Computed values

O$_8$TaTlZr$_2$ (Cmmm) by r2SCAN shifted to the HSE06 gap → absorption threshold for vertical transitions at α = 1 μm⁻¹ 3.90 eV, calculated excess of the optical onset over the energy gap 0.67 eV, absorption threshold for vertical transitions at α = 10 μm⁻¹ 4.83 eV, optical absorption coefficient for vertical transitions at a wavelength of 589 nm 0.00 per μm, limiting efficiency of a 0.5-micrometre-thick solar cell based on the direct absorption spectrum 0.3 %
K3Y2ScO6 (C2/m) by r2SCAN shifted to the HSE06 gap → absorption threshold for vertical transitions at α = 1 μm⁻¹ 5.81 eV, calculated excess of the optical onset over the energy gap 0.31 eV, absorption threshold for vertical transitions at α = 10 μm⁻¹ 5.97 eV, optical absorption coefficient for vertical transitions at a wavelength of 589 nm 0.00 per μm, limiting efficiency of a 0.5-micrometre-thick solar cell based on the direct absorption spectrum 0.0 %
Ag$_2$F$_{12}$OZr$_3$ (R$\bar{3}$m) by r2SCAN shifted to the HSE06 gap → absorption threshold for vertical transitions at α = 1 μm⁻¹ 5.65 eV, calculated excess of the optical onset over the energy gap 0.52 eV, absorption threshold for vertical transitions at α = 10 μm⁻¹ 7.69 eV, optical absorption coefficient for vertical transitions at a wavelength of 589 nm 0.00 per μm, limiting efficiency of a 0.5-micrometre-thick solar cell based on the direct absorption spectrum 0.0 %
CaO$_8$P$_2$Pt (P$\bar{3}$) by r2SCAN shifted to the HSE06 gap → absorption threshold for vertical transitions at α = 1 μm⁻¹ 4.45 eV, calculated excess of the optical onset over the energy gap 0.15 eV, absorption threshold for vertical transitions at α = 10 μm⁻¹ 4.48 eV, optical absorption coefficient for vertical transitions at a wavelength of 589 nm 0.00 per μm, limiting efficiency of a 0.5-micrometre-thick solar cell based on the direct absorption spectrum 0.0 %
LuNb3(PO4)6 (R3) by r2SCAN shifted to the HSE06 gap → absorption threshold for vertical transitions at α = 1 μm⁻¹ 4.62 eV, calculated excess of the optical onset over the energy gap 0.03 eV, absorption threshold for vertical transitions at α = 10 μm⁻¹ 4.72 eV, optical absorption coefficient for vertical transitions at a wavelength of 589 nm 0.00 per μm, limiting efficiency of a 0.5-micrometre-thick solar cell based on the direct absorption spectrum 0.0 %
C20H20N2NiO10 (P-1) by r2SCAN+rVV10 shifted to the HSE06 gap → absorption threshold for vertical transitions at α = 1 μm⁻¹ 3.72 eV, calculated excess of the optical onset over the energy gap 0.05 eV, absorption threshold for vertical transitions at α = 10 μm⁻¹ 4.00 eV, optical absorption coefficient for vertical transitions at a wavelength of 589 nm 0.00 per μm, limiting efficiency of a 0.5-micrometre-thick solar cell based on the direct absorption spectrum 0.5 %
AuEu$_3$O$_6$ (P$\bar{1}$) by r2SCAN shifted to the HSE06 gap → absorption threshold for vertical transitions at α = 1 μm⁻¹ 3.08 eV, calculated excess of the optical onset over the energy gap 0.06 eV, absorption threshold for vertical transitions at α = 10 μm⁻¹ 3.08 eV, optical absorption coefficient for vertical transitions at a wavelength of 589 nm 0.00 per μm, limiting efficiency of a 0.5-micrometre-thick solar cell based on the direct absorption spectrum 3.7 %
Br$_6$CdKSb (P312) by r2SCAN+rVV10 shifted to the HSE06 gap → absorption threshold for vertical transitions at α = 1 μm⁻¹ 3.65 eV, calculated excess of the optical onset over the energy gap 0.00 eV, absorption threshold for vertical transitions at α = 10 μm⁻¹ 3.80 eV, optical absorption coefficient for vertical transitions at a wavelength of 589 nm 0.00 per μm, limiting efficiency of a 0.5-micrometre-thick solar cell based on the direct absorption spectrum 0.7 %
GdCoO3 (Pnma) by r2SCAN+U shifted to the HSE06 gap → absorption threshold for vertical transitions at α = 1 μm⁻¹ 3.39 eV, calculated excess of the optical onset over the energy gap 0.37 eV, absorption threshold for vertical transitions at α = 10 μm⁻¹ 3.56 eV, optical absorption coefficient for vertical transitions at a wavelength of 589 nm 0.00 per μm, limiting efficiency of a 0.5-micrometre-thick solar cell based on the direct absorption spectrum 1.7 %
C4H5BK2O7 (P212121) by r2SCAN+rVV10 shifted to the HSE06 gap → absorption threshold for vertical transitions at α = 1 μm⁻¹ 5.34 eV, calculated excess of the optical onset over the energy gap 0.01 eV, absorption threshold for vertical transitions at α = 10 μm⁻¹ 5.34 eV, optical absorption coefficient for vertical transitions at a wavelength of 589 nm 0.00 per μm, limiting efficiency of a 0.5-micrometre-thick solar cell based on the direct absorption spectrum 0.0 %
ilmenite magnesium metastannate by r2SCAN shifted to the HSE06 gap → absorption threshold for vertical transitions at α = 1 μm⁻¹ 4.74 eV, calculated excess of the optical onset over the energy gap 0.22 eV, absorption threshold for vertical transitions at α = 10 μm⁻¹ 5.31 eV, optical absorption coefficient for vertical transitions at a wavelength of 589 nm 0.00 per μm, limiting efficiency of a 0.5-micrometre-thick solar cell based on the direct absorption spectrum 0.0 %
TlCe(SO4)2 (R-3m) by r2SCAN+U shifted to the HSE06 gap → absorption threshold for vertical transitions at α = 1 μm⁻¹ 7.00 eV, calculated excess of the optical onset over the energy gap 2.17 eV, absorption threshold for vertical transitions at α = 10 μm⁻¹ 7.32 eV, optical absorption coefficient for vertical transitions at a wavelength of 589 nm 0.00 per μm, limiting efficiency of a 0.5-micrometre-thick solar cell based on the direct absorption spectrum 0.0 %
ErYO₂Te (P2₁/m, no. 11) by r2SCAN shifted to the HSE06 gap (remark: 4f levels left out) → absorption threshold for vertical transitions at α = 1 μm⁻¹ 3.39 eV, calculated excess of the optical onset over the energy gap 0.79 eV, absorption threshold for vertical transitions at α = 10 μm⁻¹ 4.00 eV, optical absorption coefficient for vertical transitions at a wavelength of 589 nm 0.00 per μm, limiting efficiency of a 0.5-micrometre-thick solar cell based on the direct absorption spectrum 1.4 %
B$_3$Gd$_2$Na$_3$O$_9$ (Amm2) by r2SCAN shifted to the HSE06 gap → absorption threshold for vertical transitions at α = 1 μm⁻¹ 5.82 eV, calculated excess of the optical onset over the energy gap 0.28 eV, absorption threshold for vertical transitions at α = 10 μm⁻¹ 6.66 eV, optical absorption coefficient for vertical transitions at a wavelength of 589 nm 0.00 per μm, limiting efficiency of a 0.5-micrometre-thick solar cell based on the direct absorption spectrum 0.0 %
Cu$_2$H$_3$KO$_{10}$Se$_2$ (C2/m) by r2SCAN shifted to the HSE06 gap → absorption threshold for vertical transitions at α = 1 μm⁻¹ 3.98 eV, calculated excess of the optical onset over the energy gap 0.10 eV, absorption threshold for vertical transitions at α = 10 μm⁻¹ 4.39 eV, optical absorption coefficient for vertical transitions at a wavelength of 589 nm 0.00 per μm, limiting efficiency of a 0.5-micrometre-thick solar cell based on the direct absorption spectrum 0.0 %
AgBr$_8$KLa$_2$ (P2/m) by r2SCAN+rVV10 shifted to the HSE06 gap → absorption threshold for vertical transitions at α = 1 μm⁻¹ 4.13 eV, calculated excess of the optical onset over the energy gap 0.33 eV, absorption threshold for vertical transitions at α = 10 μm⁻¹ 5.11 eV, optical absorption coefficient for vertical transitions at a wavelength of 589 nm 0.00 per μm, limiting efficiency of a 0.5-micrometre-thick solar cell based on the direct absorption spectrum 0.0 %
C$_{16}$H$_{24}$Br$_2$N$_4$O$_2$S$_2$ (P$\bar{1}$) by r2SCAN+rVV10 shifted to the HSE06 gap → absorption threshold for vertical transitions at α = 1 μm⁻¹ 4.27 eV, calculated excess of the optical onset over the energy gap 0.00 eV, absorption threshold for vertical transitions at α = 10 μm⁻¹ 4.37 eV, optical absorption coefficient for vertical transitions at a wavelength of 589 nm 0.00 per μm, limiting efficiency of a 0.5-micrometre-thick solar cell based on the direct absorption spectrum 0.0 %
CaO$_6$SnY$_2$ (R$\bar{3}$) by r2SCAN shifted to the HSE06 gap → absorption threshold for vertical transitions at α = 1 μm⁻¹ 5.97 eV, calculated excess of the optical onset over the energy gap 0.28 eV, absorption threshold for vertical transitions at α = 10 μm⁻¹ 6.45 eV, optical absorption coefficient for vertical transitions at a wavelength of 589 nm 0.00 per μm, limiting efficiency of a 0.5-micrometre-thick solar cell based on the direct absorption spectrum 0.0 %
CaAlCl5 (C2/c) by r2SCAN+rVV10 shifted to the HSE06 gap → absorption threshold for vertical transitions at α = 1 μm⁻¹ 6.58 eV, calculated excess of the optical onset over the energy gap 0.15 eV, absorption threshold for vertical transitions at α = 10 μm⁻¹ 7.17 eV, optical absorption coefficient for vertical transitions at a wavelength of 589 nm 0.00 per μm, limiting efficiency of a 0.5-micrometre-thick solar cell based on the direct absorption spectrum 0.0 %
Ba3MnNb2O9 (P-3m1) by r2SCAN+U shifted to the HSE06 gap → absorption threshold for vertical transitions at α = 1 μm⁻¹ 3.38 eV, calculated excess of the optical onset over the energy gap 0.54 eV, absorption threshold for vertical transitions at α = 10 μm⁻¹ 4.70 eV, optical absorption coefficient for vertical transitions at a wavelength of 589 nm 0.00 per μm, limiting efficiency of a 0.5-micrometre-thick solar cell based on the direct absorption spectrum 1.3 %
C6H14N2O2Si (P-1) by r2SCAN+rVV10 shifted to the HSE06 gap → absorption threshold for vertical transitions at α = 1 μm⁻¹ 6.09 eV, calculated excess of the optical onset over the energy gap 0.16 eV, absorption threshold for vertical transitions at α = 10 μm⁻¹ 6.18 eV, optical absorption coefficient for vertical transitions at a wavelength of 589 nm 0.00 per μm, limiting efficiency of a 0.5-micrometre-thick solar cell based on the direct absorption spectrum 0.0 %
chlorobenzoic acid (P$\bar{1}$) by r2SCAN+rVV10 shifted to the HSE06 gap → absorption threshold for vertical transitions at α = 1 μm⁻¹ 4.20 eV, calculated excess of the optical onset over the energy gap 0.00 eV, absorption threshold for vertical transitions at α = 10 μm⁻¹ 4.26 eV, optical absorption coefficient for vertical transitions at a wavelength of 589 nm 0.00 per μm, limiting efficiency of a 0.5-micrometre-thick solar cell based on the direct absorption spectrum 0.0 %
K2CaCl4 (Pbam) by r2SCAN+rVV10 shifted to the HSE06 gap → absorption threshold for vertical transitions at α = 1 μm⁻¹ 6.71 eV, calculated excess of the optical onset over the energy gap 0.13 eV, absorption threshold for vertical transitions at α = 10 μm⁻¹ 7.57 eV, optical absorption coefficient for vertical transitions at a wavelength of 589 nm 0.00 per μm, limiting efficiency of a 0.5-micrometre-thick solar cell based on the direct absorption spectrum 0.0 %
CaCsF$_7$Hf (Cmcm) by r2SCAN shifted to the HSE06 gap → absorption threshold for vertical transitions at α = 1 μm⁻¹ 9.27 eV, calculated excess of the optical onset over the energy gap 0.36 eV, absorption threshold for vertical transitions at α = 10 μm⁻¹ 9.89 eV, optical absorption coefficient for vertical transitions at a wavelength of 589 nm 0.00 per μm, limiting efficiency of a 0.5-micrometre-thick solar cell based on the direct absorption spectrum 0.0 %
Ag$_3$Ca$_2$F$_7$ (Cmc2$_1$) by r2SCAN shifted to the HSE06 gap → absorption threshold for vertical transitions at α = 1 μm⁻¹ 3.89 eV, calculated excess of the optical onset over the energy gap 0.59 eV, absorption threshold for vertical transitions at α = 10 μm⁻¹ 6.33 eV, optical absorption coefficient for vertical transitions at a wavelength of 589 nm 0.00 per μm, limiting efficiency of a 0.5-micrometre-thick solar cell based on the direct absorption spectrum 0.4 %
C$_4$H$_9$Br$_2$NO$_2$ (P2$_1$2$_1$2$_1$) by r2SCAN+rVV10 shifted to the HSE06 gap → absorption threshold for vertical transitions at α = 1 μm⁻¹ 5.67 eV, calculated excess of the optical onset over the energy gap 0.02 eV, absorption threshold for vertical transitions at α = 10 μm⁻¹ 6.95 eV, optical absorption coefficient for vertical transitions at a wavelength of 589 nm 0.00 per μm, limiting efficiency of a 0.5-micrometre-thick solar cell based on the direct absorption spectrum 0.0 %
CsH$_6$NaPt (P312) by r2SCAN shifted to the HSE06 gap → absorption threshold for vertical transitions at α = 1 μm⁻¹ 5.38 eV, calculated excess of the optical onset over the energy gap 0.31 eV, absorption threshold for vertical transitions at α = 10 μm⁻¹ 5.48 eV, optical absorption coefficient for vertical transitions at a wavelength of 589 nm 0.00 per μm, limiting efficiency of a 0.5-micrometre-thick solar cell based on the direct absorption spectrum 0.0 %
NaAgZr2F11 (P-1) by r2SCAN shifted to the HSE06 gap → absorption threshold for vertical transitions at α = 1 μm⁻¹ 3.16 eV, calculated excess of the optical onset over the energy gap 0.07 eV, absorption threshold for vertical transitions at α = 10 μm⁻¹ 5.15 eV, optical absorption coefficient for vertical transitions at a wavelength of 589 nm 0.00 per μm, limiting efficiency of a 0.5-micrometre-thick solar cell based on the direct absorption spectrum 1.1 %
Ge$_2$O$_7$SrTi (C2) by r2SCAN shifted to the HSE06 gap → absorption threshold for vertical transitions at α = 1 μm⁻¹ 4.94 eV, calculated excess of the optical onset over the energy gap 0.12 eV, absorption threshold for vertical transitions at α = 10 μm⁻¹ 5.07 eV, optical absorption coefficient for vertical transitions at a wavelength of 589 nm 0.00 per μm, limiting efficiency of a 0.5-micrometre-thick solar cell based on the direct absorption spectrum 0.0 %
Br$_6$MgRbU (P$\bar{3}$1c) by r2SCAN+U shifted to the HSE06 gap → absorption threshold for vertical transitions at α = 1 μm⁻¹ 3.03 eV, calculated excess of the optical onset over the energy gap 0.00 eV, absorption threshold for vertical transitions at α = 10 μm⁻¹ 3.60 eV, optical absorption coefficient for vertical transitions at a wavelength of 589 nm 0.00 per μm, limiting efficiency of a 0.5-micrometre-thick solar cell based on the direct absorption spectrum 3.9 %
Rb5I4Cl (Immm) by r2SCAN shifted to the HSE06 gap + SOC → absorption threshold for vertical transitions at α = 1 μm⁻¹ 4.69 eV, calculated excess of the optical onset over the energy gap 0.08 eV, absorption threshold for vertical transitions at α = 10 μm⁻¹ 5.67 eV, optical absorption coefficient for vertical transitions at a wavelength of 589 nm 0.00 per μm, limiting efficiency of a 0.5-micrometre-thick solar cell based on the direct absorption spectrum 0.0 %
Eu2(C2O4)(HPO3)2·4H2O (P-1) by r2SCAN shifted to the HSE06 gap → absorption threshold for vertical transitions at α = 1 μm⁻¹ 3.30 eV, calculated excess of the optical onset over the energy gap 0.03 eV, absorption threshold for vertical transitions at α = 10 μm⁻¹ 3.45 eV, optical absorption coefficient for vertical transitions at a wavelength of 589 nm 0.00 per μm, limiting efficiency of a 0.5-micrometre-thick solar cell based on the direct absorption spectrum 2.2 %